First-principles data

formula; symmetry; system; functional; result
HfSSe; C2/c, monoclinic; sheet, 1 layer; HSE12s; calculated direct band gap 1.616 eV
Sc4Ru3Fe; I4/mmm; -; DFT-PBEsol; "mean density of states in a window of roughly ±0.2 eV centred on EF 1.150 states/eV per atom; spin polarisation near the Fermi level -52.49 %; arithmetic mean of the Voigt and Reuss shear moduli 52.07 GPa; E_Hill 138.4 GPa; elastic stiffness constant C11 196.9 GPa; elastic stiffness constant C12 111.0 GPa"
TaGe; P2_13, cubic; tin replacing germanium, 1 in 16; DFT-r2SCAN; substitutional energy 0.99 eV
(010) ScSbTe surface; Pnma, orthorhombic; 8.1 Å film; DFT-PBEsol; mean density of states in a window of roughly ±0.2 eV centred on EF 0.338 states/eV per atom
Ruddlesden-Popper Ba2ZrO4; I4/mmm; Au substituting for Zr, 1 in 5; DFT-PBEsol; substitutional energy 10.86 eV
BaGeP2; I-42d, tetragonal; -; HISS; calculated energy gap 1.41 eV
VW4Sn; Amm2; -; DFT-PBEsol; "mean density of states in a window of roughly ±0.4 eV centred on EF 0.696 states/eV per atom; energy of mixing ΔE_mix (reference states: V5Sn and W5Sn, both in space group Cmmm) 16.85 meV per atom"
(001) ZrTaSi surface; I4/mmm, tetragonal; 7.3 Å film; DFT-PBEsol; surface energy 1.91 J m⁻²